Calculated properties

cubic Ca2 O6 P1 Sb1 [Fm-3m] / GGA-PBE / lowest q = 0 optical phonon frequency ν_opt (minus sign if imaginary): -203.8 1/cm
Bi1 Sb1 Se2 Te1, freestanding sheet / PET-OMat-S+D3(BJ) (machine-learned potential) / lowest q = 0 optical phonon frequency ν_opt (minus sign if imaginary): 48.20 1/cm
B1 NbC, +0.8% biaxial strain parallel to (001) / MEAM (force field) / lowest q = 0 optical phonon frequency ν_opt (minus sign if imaginary): 518.4 1/cm
hexagonal Al1 C2 Nb1 [P-6m2] / MACE-MPA-0 (machine-learned potential) / lowest q = 0 optical phonon frequency ν_opt (minus sign if imaginary): -57.10 1/cm
rhombohedral B2 N1 P1 [R3m], -0.8% biaxial strain parallel to (11-20) / GFN1-xTB (tight binding) / lowest q = 0 optical phonon frequency ν_opt (minus sign if imaginary): 278.7 1/cm
rhombohedral Co3 Pd1 Si4 [R3] / GFN1-xTB (tight binding) / lowest q = 0 optical phonon frequency ν_opt (minus sign if imaginary): 121.1 1/cm
layered hexagonal AlN, uniaxially strained by +2.4% along [0001] / GGA-PBE (remark: doubtful) / lowest q = 0 optical phonon frequency ν_opt (minus sign if imaginary): -153.2 1/cm
NiSi [Pmmn], at 4 GPa / GGA-PBEsol / lowest q = 0 optical phonon frequency ν_opt (minus sign if imaginary): 196.8 1/cm
tetragonal B1 O1 W4 [I-4m2] / PET-MAD-S 1.6 (machine-learned potential) / lowest q = 0 optical phonon frequency ν_opt (minus sign if imaginary): 98.54 1/cm
rhombohedral Ge3 Hf3 N8 [R3] / GGA-PBEsol / lowest q = 0 optical phonon frequency ν_opt (minus sign if imaginary): 36.23 1/cm / ε_∞ (isotropic average): 6.738 / directionally averaged long-wavelength refractive index: 2.596
monoclinic Mo2 N5 Nb3 [C2/m] / PET-OMat-S (machine-learned potential) / lowest q = 0 optical phonon frequency ν_opt (minus sign if imaginary): -153.2 1/cm
trigonal Cd1 Se1 Te1 Zn1 [P3m1] / MACE-MPA-0 (machine-learned potential) / lowest q = 0 optical phonon frequency ν_opt (minus sign if imaginary): 41.12 1/cm
tetragonal O6 Sc2 Sr1 Zr1 [I-42m] / SevenNet-l3i5 (machine-learned potential) / lowest q = 0 optical phonon frequency ν_opt (minus sign if imaginary): -248.5 1/cm
rhombohedral ordered Mg0.5Zn0.5O [R-3m], +4.5% strain along the [0001] axis, no transverse cell relaxation / GGA-PBE / lowest q = 0 optical phonon frequency ν_opt (minus sign if imaginary): 120.2 1/cm / ε_∞ (isotropic average): 4.206
KScZr2O6 [P4/mmm] / MACE-MPA-0+D3(BJ) (machine-learned potential) / lowest q = 0 optical phonon frequency ν_opt (minus sign if imaginary): -315.5 1/cm
trigonal ordered Cd0.5Zn0.5O [P3m1], uniaxially strained by -2% along [0001] / GGA-PBEsol / lowest q = 0 optical phonon frequency ν_opt (minus sign if imaginary): 32.41 1/cm
half-Heusler YPtBi, -3% biaxial strain parallel to (111) / PET-OMat-S (machine-learned potential) / lowest q = 0 optical phonon frequency ν_opt (minus sign if imaginary): 106.4 1/cm
In1 N1, uniaxially strained by -1.5% along [0001] / GGA-PBE / lowest q = 0 optical phonon frequency ν_opt (minus sign if imaginary): 84.16 1/cm
rhombohedral As1 Hg2 I1 [R3m] / PBE+D3(BJ) / lowest q = 0 optical phonon frequency ν_opt (minus sign if imaginary): 17.13 1/cm
rhombohedral Ni3Se2 [R32], -1% biaxial strain parallel to (0001) / GGA-PBEsol / lowest q = 0 optical phonon frequency ν_opt (minus sign if imaginary): 159.1 1/cm
tetragonal Ag2 K1 P1 S4 [I-42m] / r²SCAN / lowest q = 0 optical phonon frequency ν_opt (minus sign if imaginary): 34.85 1/cm
beta1-NiZn / GGA-PBE / lowest q = 0 optical phonon frequency ν_opt (minus sign if imaginary): 206.2 1/cm
hcp Ag, +1.2% biaxial strain parallel to (10-10) / GGA-PBEsol / lowest q = 0 optical phonon frequency ν_opt (minus sign if imaginary): 65.63 1/cm
tetragonal ordered PbS0.5Se0.5 [P4/nmm] / LDA / lowest q = 0 optical phonon frequency ν_opt (minus sign if imaginary): 28.08 1/cm
La2ScGaO6 [P4/mmm] / GGA-PBE / lowest q = 0 optical phonon frequency ν_opt (minus sign if imaginary): -120.7 1/cm
InLiO [P4/mmm], +1% biaxial strain in the (001) plane / r²SCAN / lowest q = 0 optical phonon frequency ν_opt (minus sign if imaginary): 81.94 1/cm
monoclinic As1 O1 Ta1 [P2_1/c] / MACE-MPA-0 (machine-learned potential) / lowest q = 0 optical phonon frequency ν_opt (minus sign if imaginary): 18.11 1/cm
tetragonal ordered Sn0.75Ge0.25 [P-4m2], (001)-plane biaxial strain: -2.4%, cell clamped out of plane / GGA-PBE / lowest q = 0 optical phonon frequency ν_opt (minus sign if imaginary): 36.92 1/cm
trigonal Co2 Mg1 O3 [P3m1] / rigid-ion Morse (force field) / lowest q = 0 optical phonon frequency ν_opt (minus sign if imaginary): 59.58 1/cm
cubic Ga1 Se8 W4 [F-43m] / SevenNet-l3i5 (machine-learned potential) / lowest q = 0 optical phonon frequency ν_opt (minus sign if imaginary): 59.74 1/cm
orthorhombic Bi1 Li1 S2 [Amm2] / PET-OMat-S (machine-learned potential) / lowest q = 0 optical phonon frequency ν_opt (minus sign if imaginary): -102.5 1/cm
tetragonal ordered Mg0.5Cd0.5Te [P-4m2], +2.4% strain along the [001] axis, no transverse cell relaxation / PBE+D3(BJ) / lowest q = 0 optical phonon frequency ν_opt (minus sign if imaginary): 41.83 1/cm